Calculated properties

crystal  space group  case  method  remark  result
MgPt$_2$Al  P4/mmm  -  HISS  -  lowest zone-centre optic mode frequency (negative when imaginary) 77.42 cm^-1
SrCaCdAsSb  Cmc2$_1$  -  MACE-MPA-0 (machine-learned potential)  -  lowest zone-centre optic mode frequency (negative when imaginary) 43.80 cm^-1
β1-Cu3Al  Fm-3m  +1% uniaxial strain along [001]  EAM (force field)  -  lowest zone-centre optic mode frequency (negative when imaginary) 158.7 cm^-1
TlCdRhCl$_6$  P312  (10-10)-plane biaxial strain: -0.5%  PET-OMAD-S (machine-learned potential)  -  lowest zone-centre optic mode frequency (negative when imaginary) 22.34 cm^-1
Ge3STe5  P3m1  -  rVV10  -  lowest zone-centre optic mode frequency (negative when imaginary) -64.08 cm^-1
Mg4ZnCdS6  C2/m  at 20 GPa  GGA-PBEsol  -  lowest zone-centre optic mode frequency (negative when imaginary) 87.62 cm^-1; mean electronic dielectric constant ε$_∞$ 6.721; zero-frequency electronic refractive index (directional average) 2.592
TiNbMoAl  P4mm  applied [001]–[110] shear of +1.8%  SevenNet-0 (machine-learned potential)  -  lowest zone-centre optic mode frequency (negative when imaginary) 119.2 cm^-1
Ti$_4$Co$_3$Cu  Pmmm  -  EAM (force field)  -  lowest zone-centre optic mode frequency (negative when imaginary) 19.67 cm^-1
AuGaTe$_2$  I-42d  fixed AuAlTe$_2$ cell  GGA-PBEsol  -  lowest zone-centre optic mode frequency (negative when imaginary) 24.21 cm^-1
LiTiRuBi  F-43m  -  DFT-LDA  -  lowest zone-centre optic mode frequency (negative when imaginary) 175.4 cm^-1
InGa$_3$N$_2$As$_2$  P3m1  -  r²SCAN  -  lowest zone-centre optic mode frequency (negative when imaginary) 34.76 cm^-1
Sn$_3$Pb$_2$Si$_3$  P3m1  +1% (10-10) biaxial strain, out-of-plane dimension fixed  GGA-PBEsol  -  lowest zone-centre optic mode frequency (negative when imaginary) 29.25 cm^-1
Al$_4$As$_3$Sb  Pmm2  -  GGA-PBEsol  -  lowest zone-centre optic mode frequency (negative when imaginary) 64.54 cm^-1
Ag$_2$AsS$_3$  Imm2  -4.5% (100) biaxial strain, out-of-plane dimension fixed  GGA-PBEsol  -  lowest zone-centre optic mode frequency (negative when imaginary) 33.15 cm^-1
D022 NbPd3  I4/mmm  -0.5% biaxial strain in the (110) plane  GGA-PBEsol  -  lowest zone-centre optic mode frequency (negative when imaginary) 154.7 cm^-1
Ti$_3$PbB  Pm-3m  -  r²SCAN  -  lowest zone-centre optic mode frequency (negative when imaginary) 136.1 cm^-1
AgCuFe$_2$O$_4$  P-6m2  -  r²SCAN  doubtful: it relaxed to a cell whose proportions differ from the given one's by over 8%  lowest zone-centre optic mode frequency (negative when imaginary) 39.76 cm^-1
ReFe$_2$Ni  P4/mmm  under 2.5 GPa  SOGGA  doubtful: it relaxed to a cell whose proportions differ from the given one's by over 8%  lowest zone-centre optic mode frequency (negative when imaginary) 112.6 cm^-1
W2Co3Al  Cmmm  on the lattice of Ti2Co3Al  r²SCAN  -  lowest zone-centre optic mode frequency (negative when imaginary) 74.69 cm^-1
GaAl$_2$P$_2$As  I-4m2  -  GFN1-xTB (tight binding)  -  lowest zone-centre optic mode frequency (negative when imaginary) 78.03 cm^-1
MgZn$_5$S$_4$Se$_2$  P3m1  (0001)-plane biaxial strain: -2%  r²SCAN  -  lowest zone-centre optic mode frequency (negative when imaginary) 34.81 cm^-1; mean electronic dielectric constant ε$_∞$ 5.401; zero-frequency electronic refractive index (directional average) 2.324; n$_e$ − n$_o$ 0.025
CsCl-type CoSi  Pm-3m  +2.25% shear strain between [001] and [110]  r²SCAN  -  lowest zone-centre optic mode frequency (negative when imaginary) 267.9 cm^-1
W$_2$RuNi  P4/mmm  -  GGA-PBEsol  -  lowest zone-centre optic mode frequency (negative when imaginary) 111.7 cm^-1
K2HOCl  P21/m  +2% uniaxial strain along [001]  r2SCAN+D4  -  lowest zone-centre optic mode frequency (negative when imaginary) 57.32 cm^-1; mean electronic dielectric constant ε$_∞$ 2.281; zero-frequency electronic refractive index (directional average) 1.510